Computed values

tetragonal intermetallic Nb5W4 [I4/mmm], (110) face / r²SCAN / surface energy 2.68 J/m²
cubic In4GeS4 [Pa-3] / r²SCAN / formation energy -0.64 eV per atom
Sc2Ni15Cu2 [R-3m] / r²SCAN / formation energy -0.14 eV per atom
rhombohedral Sr3Sc4O9 (strontium scandium oxide) [R3] / GGA-PBEsol / bulk modulus 132 GPa
9R-MnBaO3 / HSE / calculated band gap 3.59 eV
BaSrHfSnO6 [F-43m], (211) surface / r²SCAN / surface energy 1.56 J/m²
tetragonal intermetallic Zr2Al [I4/mcm], (103) face / r²SCAN / surface energy 1.94 J/m²
orthorhombic PtVO4 (platinum vanadium oxide) [Cmmm] / r2SCAN+U / shear modulus 113 GPa / Young's modulus 296 GPa
AlGeO3 [P-31m] / GGA-PBEsol / shear modulus 71 GPa / Young's modulus 181 GPa
rhombohedral Sr9Ca17BeO27 (strontium calcium beryllium oxide) [R3m] / r²SCAN / formation energy -3.06 eV per atom
orthorhombic SrLu2O4 (strontium lutetium oxide) [Cmcm] / r²SCAN / density 8.39 g/cm³ / energy above competing phases 33 meV/atom / cohesive energy 6.68 eV/atom
orthorhombic intermetallic La2CoSn4 [Amm2] / r²SCAN / bulk modulus 59 GPa
La7Ga16ZrO36 [P1] / HSEsol / volume 12.6 Å³ per atom
rhombohedral Sc2SbS [R-3m] / r2SCAN+rVV10 / bulk modulus 86 GPa
tetragonal Ti2BaAs2O [P4/mmm] / r²SCAN / density 5.47 g/cm³ / energy above competing phases -33 meV/atom / cohesive energy 5.15 eV/atom / states at Fermi level 0.24 per eV per atom
tetragonal Hf3GeO8 [I-42m] / HSE / calculated least direct gap 6.57 eV / calculated band gap with spin-orbit coupling 6.37 eV